First-principles data

| formula | symmetry | system | method | remark | result |
|---|---|---|---|---|---|
| a-InGaZnO4 (cooling rate 270 K/ps) | - | O atom (bonded to 2 In, 1 Ga and 1 Zn; 2.51 Å from the defect) at interstitial H (charge -1; as a hydroxyl; nearest metals Ga at 2.4 Å, In at 2.6 Å, In at 2.6 Å, Zn at 3.0 Å and Ga at 3.2 Å) | r²SCAN | such values missed their lab check; a learned potential made the glass; it may ionize in a larger cell; metals trap two of the electrons, and in HSE06 such forms are almost never as stable as charge +1; includes a lasting rearrangement of the glass; the sign means little, as η is near 1 | ¹⁷O C_Q 3.04 MHz; electric-field-gradient (EFG) asymmetry η 0.91 |
| amorphous Al2O3 with 7.2 OH per nm² | - | reaction PH2(tBu) → C4H10P* + H* (by P-H scission, with the H going to the surface's O; PH2(tBu) = (tert-butyl)phosphine), 1.11 nm² cell, gas at 10 Pa | transition-state theory on ωB97M-V//r2SCAN+rVV10 | r2SCAN+rVV10 missed its lab check on sticking probabilities; a lower path may exist; one patch of a glass that a learned potential made; the product can fall back, so it assumes a further step that takes 1 s; the slab has a lower form | log10 of the site-normalised net rate (s⁻¹) at 150 °C, parallel reactions not considered -17.3; log10 of the site-normalised net rate (s⁻¹) at 250 °C, parallel reactions not considered -16.6; log10 of the site-normalised net rate (s⁻¹) at 350 °C, parallel reactions not considered -16.0; log10 of the site-normalised net rate (s⁻¹) at 450 °C, parallel reactions not considered -15.6 |
| NH2 on 1 ML Cl-capped Si(111) (one Cl atop each top Si) | - | 0.87 intact molecules per nm² | r2SCAN+rVV10 | distant slab atoms move, so it may depend on the cell's size; at best metastable, as a reacted form is lower in r2SCAN+rVV10 | ΔE_vac on adsorption -0.32 eV; adsorbate magnetic moment, Hirshfeld spin analysis, magnitude 0.11 Bohr magnetons |
| reaction Pt(acac)2* → Pt(acac)* + acac* on Si-terminated PtSi(011) (axes b < a < c) | - | acac: acetylacetonate | harmonic transition-state theory on optB88-vdW//rev-vdW-DF2 | the same calculation in rev-vdW-DF2 missed its lab check on barriers; DFT didn't follow the whole path | log10 k_fwd (s⁻¹) at 200 °C 8.6; log10 k_fwd (s⁻¹) at 300 °C 9.1; log10 k_fwd (s⁻¹) at 400 °C 9.4; log10 kb (s⁻¹ per site, unit coverages) at 300 °C -17.5; log10 of the reaction probability per incident gas molecule at 300 °C 0.0 |
| rock-salt-structured MgO with Mg-site Be substitution (2 in 16 f.u.) | - | lowest arrangement found, stress-free, space group Cc, pseudocubic axes a ≤ b ≤ c, single domain at 0 K and fixed strain | r2SCAN+rVV10 with PBEsol's Born charges and ε∞ | not checked against measurements; r2SCAN+rVV10 misses the rise in permittivity seen in real (Be,Mg)O films | dielectric constant along b between fields of ±1 MV/cm 9.73; P_ind along b at 1 MV/cm 0.77 μC/cm2; energy stored per unit volume in a 1 MV/cm field parallel to b 0.39 J/cm³ |
| lone Na atom on free-standing graphene with a single C vacancy, strained by +6% biaxially | - | at its adsorption site | r2SCAN+rVV10 | this method missed its lab check | distance of the atom from the monolayer mid-plane 1.78 Å |
| amorphous oxide with a metal composition of In:Ga:Zn = 5:1:6 | - | O atom (bonded to 2 In, 1 Ga and 1 Zn; 2.75 Å from the defect) at interstitial H (charge -1; as H on metal; nearest metals In at 1.9 Å, In at 2.0 Å, In at 2.2 Å, Zn at 2.9 Å and In at 3.5 Å) | r²SCAN | such values missed their lab check; a learned potential made the glass; usually not the lowest form at this charge; includes a lasting rearrangement of the glass | ¹⁷O C_Q 1.97 MHz; electric-field-gradient (EFG) asymmetry η 0.71 |
| Ni1 Si2 | Fm-3m | isolated [100] nanowire with a diameter of 1.05 nm, made, Ni12Si24 per period, 36 atoms in total | r²SCAN | not checked against measurements | excess energy with respect to bulk at 0 K 0.472 eV per atom; effective surface energy γ_eff at 0 K (excess energy per nominal area) 1.53 J/m2 |
| interstitial H near the interface of SiO2 on Si(110) | - | 0.1 Å into the Si from interface 2, bonded to 2 Si at charge +1, bonded to 1 Si at charge -1 | HISS | one site in one model; a metastable level in HSE06; the same calculation in HSE06 missed its lab check | 0/-1 CTL with respect to the VBM of Si 0.83 eV |
| HfO2:(Sc,Ta) in the polar Pca2₁ phase, on 6.25% and 6.25% of cation sites respectively | - | zero stress, one Hf28Sc2Ta2O64 SQS supercell, best unconstrained minimum-energy path found for switching 32 f.u. | r2SCAN+rVV10 | - | V‡ per cation site 32.66 Å³; calculated bandgap (at the transition state) 4.24 eV |
| Al/Ta co-doped orthorhombic Pbcn HfO2 with 6.25% Al and 6.25% Ta on the cation sites | - | fully relaxed Hf28Al2Ta2O64 supercell, one special quasi-random structure | r²SCAN | not checked against measurements | ΔE relative to the polar Pca2_1 phase -15.7 meV per formula unit |
| MoNF2 adsorbed on Mo/N-terminated β-Mo2N(001) | - | - | rev-vdW-DF2 | this method missed its lab check | formation energy w.r.t. Mo(s) + HF(g) + NH3(g) + H2(g) -2.27 eV |
| Ru1 Si1 | Pm-3m | Ru lattice sites left vacant at random, Ru-site fraction 12%, overall site fraction 6.1/100, no phonons, direction-averaged | LDA + Kubo-Greenwood on PBEsol geometries | not checked against measurements | residual (zero-temperature) resistivity 38.9 micro-ohm cm; specific residual resistivity of the defects ρ0/c 6.3 μΩ cm per % of sites |
| Al1 Ti1 | P4/mmm | migration of the O interstitial, along the fastest axis, almost isotropic, H2O and H2 partial pressures of 1 bar each, dilute-solution approximation, compound formation neglected | r2SCAN+rVV10 + harmonic transition-state theory on rescaled r2SCAN geometries and vibrations | not checked against measurements; run without spin, though r2SCAN would give the crystal moments; a lower path may have been missed; reaching this path from the most stable site may cost more; beyond the dilute limit, so only a formal value | log₁₀[Φ/(atoms m⁻¹ s⁻¹)] at 100 °C 22.6; log₁₀[Φ/(atoms m⁻¹ s⁻¹)] at 400 °C 21.7; log₁₀[Φ/(atoms m⁻¹ s⁻¹)] at 800 °C 21.5 |
| Au2 Be1 | I4/mmm | - | r2SCAN with spin–orbit coupling | not checked against measurements | e-ph coupling constant 0.556; electron–phonon transport coupling parameter λtr for current along a 0.582; transport electron-phonon coupling constant λtr along c 0.610; logarithmic average phonon frequency ω_log 10.3 meV |
| the reaction SiI* → I* + Si* on Si-terminated ZrSi2(021) (axes c < a < b) | - | - | RPBE//rev-vdW-DF2 | - | activation barrier relative to the adsorbed reactant 0.64 eV |
| gas-phase reaction Si(OEt)4 + NH3 → Si(NH2)(OEt)3 + EtOH | - | - | transition-state theory on r2SCAN-D4//PBE0-D3(BJ) | not checked against measurements; the barrier from the reactants' complex may be much higher | log10(k′/s⁻¹), with k′ the pseudo-first-order rate constant at 100 Pa co-reactant and 200 °C -10.2; log10(k′/s⁻¹), with k′ the pseudo-first-order rate constant at 100 Pa co-reactant and 300 °C -8.0; log10(k′/s⁻¹), with k′ the pseudo-first-order rate constant at 100 Pa co-reactant and 400 °C -6.5 |
| fluorine-terminated bixbyite-type In2O3(111) with a F surface density of 3.4 nm⁻² | - | reaction In(NH3)* + 3 F* → In vacancy + InF3(NH3)(g) at a top In atom (originally bonded to 3 O and 3 F), surface area of 1.78 nm² per cell | RPBE//r2SCAN+rVV10 | not checked against measurements; a state may be metastable | ΔE_des of the etch product 2.89 eV |
| amorphous oxide with a metal composition of In:Ga:Zn = 4:1:1 | - | In atom (with a share of the trapped electrons; neighbours O at 2.07, 2.10 and 2.19 Å; nearest metal In at 2.98 Å; 1.69 Å from the defect) at an O vacancy (charge 0; the missing O was bonded to 4 In; nearest metals In at 1.7 Å, In at 1.9 Å, In at 2.4 Å, In at 2.7 Å and In at 3.5 Å) | LAK ΔSCF on r2SCAN geometries | not checked against measurements; a learned potential made the glass | In 3d BE shift vs. mean In BE of the defect-free film 0.00 eV |
| gaseous CrO2(NH2)2⁺ | - | doublet, cation of: diamidodioxochromium | ωB97X-D3(BJ) | - | Cr–O distance (center to ligand) 1.532 Å; Cr–N distance (center to ligand) 1.858 Å; ∠N–Cr–N 102 degrees; N-Cr-O bond angle (min.) 109 degrees; ∠(N–Cr–O)_max 110 degrees; ∠O–Cr–O 115 degrees |
| pair of neutral Na and Te atoms in vacuum | - | lowest electronic state found, classical scattering, repulsive part of the potential, vs. center-of-mass energy | scalar-relativistic Hartree-Fock | not checked against measurements | transport cross section at 100 eV 3.69 Å²; transport cross section at 300 eV 2.23 Å²; transport cross section at 1000 eV 1.10 Å² |
| P on In's site near the interface of HfO2 on In-terminated InP(001) | - | 3.6 Å into the InP from interface 1, the upper cation-terminated (001) face of InP against HfO2, at a site bonded to 4 P, Fermi level at the VBM of InP, against black P and tetragonal In | r²SCAN | one site in one model; not checked against measurements | ΔEf, charge state 0 2.64 eV |
| metathesis reaction SiBr4 + AlCl3 → SiBr3Cl + AlBrCl2 in the gas phase | - | - | transition-state theory with Eckart tunneling on PW6B95-D3(BJ)//ωB97X-D3(BJ) | not checked against measurements | log₁₀[k∞(100 °C)/(cm³ molec⁻¹ s⁻¹)] -22.0; log₁₀[k∞(200 °C)/(cm³ molec⁻¹ s⁻¹)] -20.5; log₁₀[k∞(300 °C)/(cm³ molec⁻¹ s⁻¹)] -19.5; log₁₀[k∞(400 °C)/(cm³ molec⁻¹ s⁻¹)] -18.7 |
| substitutional Nb at the Ti site 4.7 Å below the Si-terminated C54-TiSi2(111) surface | - | unit cell with a < b < c | BEEF-vdW on rescaled rev-vdW-DF2 geometries | the same calculation in rev-vdW-DF2 missed its lab check on pure metals; the clean surface is partly reconstructed; run without spin, though it may be magnetic | reaction energy ΔE for host + Nb(s) → Nb-substituted host + Ti(s) 0.04 eV |
| reaction ZrF4(CO)(g) → ZrF4(g) + CO(g) | - | - | PBE0-D3(BJ)//ωB97X-D3(BJ) | not checked against measurements | bond dissociation energy at 0 K 0.27 eV |
| the intermediate in the aqueous cleavage of the Si-N bond of Si(CH2SiH3)(OH)2-NHSiH3 (a cluster model of SiCN) by H3PO4 | - | 3 further explicit waters, etchant at 1 mol/L, associative path; at this point: adduct | ωB97M-V/SMD//B3LYP-D4 | - | Si-N Wiberg bond order (bond to the leaving group) 0.35; IAO charge on the central Si atom 1.76 e; charge of the departing N atom in the intrinsic atomic orbital basis -0.94 e |
| the second transition state in the aqueous oxidation of the Ge-Te bond of GeH2(OH)-TeGeH3 (a cluster model of GeTe) by Br2 | - | 3 further explicit waters, etchant at 1 mol/L, multistep oxidation; at this point: Ge-O forms, Ge-Te breaks and Br-Br breaks | ωB97M-V/SMD//B3LYP-D4 | the vibrations don't confirm a saddle | Ge-Te Wiberg bond order (bond to the leaving group) 0.81; IAO charge on the central Ge atom 0.83 e; charge of the departing Te atom in the intrinsic atomic orbital basis 0.49 e |
| gaseous TeH(OMe)⁺ | - | doublet, cation of: hydrido(methoxo)tellurium | ωB97X-D3(BJ) | - | Hirshfeld charge on Te 0.81 e; Hirshfeld partial charge on the terminal hydrogen bound to the central tellurium 0.08 e; methoxy group Hirshfeld charge q(OMe) 0.11 e; Hirshfeld spin on Te 0.76; unpaired spin population on the terminal H of the central Te from Hirshfeld analysis 0.01; Hirshfeld spin on the OMe ligand 0.23 |
| B4 Nb3 | Immm | - | optB88-vdW//rev-vdW-DF2 | not checked against measurements | harmonic-level free energy change on formation from the elements at 200 °C -0.732 eV per atom; harmonic-level free energy change on formation from the elements at 300 °C -0.728 eV per atom; harmonic-level free energy change on formation from the elements at 400 °C -0.724 eV per atom |
| oxygen vacancy in amorphous indium–gallium–zinc oxide (In:Ga:Zn atomic ratio 3:2:1) | - | sample-averaged, EF = CBM, ½O2 reference | DD-PBE0 | a learned potential made the glass; not checked against measurements | E_f + Em (lowest formation energy, long-range migration barrier), q = +2 4.09 eV |
| aqueous ligand substitution [Si(OH)4] + C6H6O3 → [Si(C6H5O3)(OH)3] + H2O | - | ligand, in any protonation state: maltolate | r2SCAN-D4/SMD//B3LYP-D4 with 12 explicit outer waters | not checked against measurements, and ωB97M-V/SMD's mean absolute error on binding constants is 1.8 log units | log10(Keq) at T = 25 °C -2.4 |
| cubic AlAs | - | P_Al, charge state +2, free-carrier scattering neglected, defect concentration 1 × 10²⁰ cm⁻³ | HSE06 (partly with r2SCAN force constants) + T-matrix and Boltzmann transport | the same calculation in r2SCAN missed its lab check on dopants that give free carriers | ⟨τph-def⁻¹⟩ at 0.5 THz (mass difference only) 4.5e-05 ns⁻¹; ⟨τph-def⁻¹⟩ at 1 THz (mass difference only) 0.00081 ns⁻¹; ⟨τph-def⁻¹⟩ at 1.5 THz (mass difference only) 0.0051 ns⁻¹; ⟨τph-def⁻¹⟩ at 2 THz (mass difference only) 0.024 ns⁻¹; ⟨τph-def⁻¹⟩ at 3 THz (mass difference only) 0.26 ns⁻¹; ⟨τph-def⁻¹⟩ at 4 THz (mass difference only) 0.22 ns⁻¹ |